We ran rev-vdW-DF2 on a 6-atom Mn nanocluster on β-Si$_3$N$_4$(10$\bar{1}$0) whose surface holds 4.5 NH$_2$ and 4.5 NH per nm² (lowest-energy structure found, unreacted with the surface) (remark: the same calculation in r2SCAN+rVV10 missed its lab check; includes a change of depth between the clusters; its magnetic state differs between methods) and found that its reaction energy for dissociation into adsorbed fragments of 4 and 2 atoms is 3.59 eV.